Simulation summary

Ni$_6$InTe$_2$ in I4mm, tetragonal was studied in r2SCAN+rVV10, where its density equals 8.94 g/cm³, its energy above competing phases equals 25 meV/atom, its cohesive energy equals 4.25 eV/atom and its states at Fermi level equals 0.53 per eV per atom.